Calculated properties

formula	system	functional	remark	result
perovskite-phase SrTiO3 with 2 lanthanum substituted for strontium and 1 strontium vacancy for every 4 formula units	lowest arrangement found, stress-free, space group Amm2, pseudocubic axes a ≤ b ≤ c, single domain at 0 K and fixed strain	LDA	the same calculation in r2SCAN+rVV10 missed its lab check; the cell is polar, so this may be a frozen ferroelectric's response; omits the quantum motion that keeps real SrTiO3 non-polar	dielectric constant along a between fields of ±1 MV/cm 154; change in a-axis polarization from 0 to 1 MV/cm 13.58 μC cm⁻²; W_st (1 MV/cm, E ∥ a) 5.90 J/cm³
rock-salt-structured MgO with Mg-site Sr substitution (1 in 16 f.u.)	stress-free, space group Im-3m, pseudocubic axes a ≤ b ≤ c, single domain at 0 K and fixed strain	LDA	not checked against measurements; r2SCAN+rVV10 misses the rise in permittivity seen in real (Be,Mg)O films	large-signal ε_r (E ∥ c, ±1 MV/cm) 12.1; P_c(E_c = 1 MV/cm) − P_c(0) for a field along c 0.98 μC cm⁻²; stored energy density at 1 MV/cm along the c axis 0.49 J/cm³
perovskite-type LaScO3	(001) film coherently strained by -2% in plane, P21/m, pseudocubic frame with a ≤ b, monodomain at 0 K and fixed strain	r²SCAN+rVV10 with PBEsol's Born charges and ε∞	not checked against measurements	ΔD/(ε_0 ΔE) normal to the film between E = ±1 MV/cm 32.0; out-of-plane induced polarization at 1 MV/cm 2.74 μC cm⁻²; ESD (1 MV/cm, field normal to film) 1.37 J/cm³
aluminum- and tantalum-doped TiO2 anatase (1 Al and 1 Ta in place of titanium in 16 formula units)	lowest arrangement found, stress-free, space group Pmm2, the ideal anatase cell's axes a ≤ b, single domain at 0 K and fixed strain	PBEsol	the same calculation in r2SCAN+rVV10 missed its lab check	b-axis relative permittivity between −1 and +1 MV/cm 54.3; change in polarization along b on applying 1 MV/cm 4.72 μC cm⁻²; energy storage density at 1 MV/cm along b 2.34 J/cm³
rock-salt MgO with 1 Be for Mg in 16 formula units	(111) film at +1% biaxial strain, space group Cm, pseudocubic axes a ≤ b ≤ c, single domain at 0 K and fixed strain	PBEsol	not checked against measurements; r2SCAN+rVV10 misses the rise in permittivity seen in real (Be,Mg)O films	ΔD/(ε_0 ΔE) normal to the film between E = ±1 MV/cm 10.6; out-of-plane induced polarization at 1 MV/cm 0.85 μC cm⁻²; ESD (1 MV/cm, field normal to film) 0.43 J/cm³
Ruddlesden-Popper phase Sr3Zr2O7	(001) film at 0% biaxial strain, space group Cmc21, the ideal Ruddlesden-Popper cell's axes a ≤ b, single domain at 0 K and fixed strain	LDA	not checked against measurements	ΔD/(ε_0 ΔE) normal to the film between E = ±1 MV/cm 18.2; out-of-plane induced polarization at 1 MV/cm 1.53 μC cm⁻²; ESD (1 MV/cm, field normal to film) 0.76 J/cm³
anatase TiO2 with 2 Ga for Ti and 1 W for Ti in 16 formula units	lowest arrangement found, stress-free, space group P-4m2, the ideal anatase cell's axes a ≤ b, single domain at 0 K and fixed strain	PBEsol	the same calculation in r2SCAN+rVV10 missed its lab check	b-axis relative permittivity between −1 and +1 MV/cm 51.2; change in polarization along b on applying 1 MV/cm 4.44 μC cm⁻²; energy storage density at 1 MV/cm along b 2.20 J/cm³
perovskite (SrTiO3)_4 containing 1 substitutional Ba at Sr positions	(001) film coherently strained by -1% in plane, P4mm, pseudocubic frame with a ≤ b, monodomain at 0 K and fixed strain	r²SCAN+rVV10 with PBEsol's Born charges and ε∞	this method missed its lab check; for one orientation of the dopants; the cell is polar, so this may be a frozen ferroelectric's response; omits the quantum motion that keeps real SrTiO3 non-polar	ΔD/(ε_0 ΔE) normal to the film between E = ±1 MV/cm 61.5; field-induced polarization perpendicular to the film at 1 MV/cm, for the stiffer field polarity 4.27 μC cm⁻²; out-of-plane energy storage density at 1 MV/cm (stiffer polarity) 2.03 J/cm³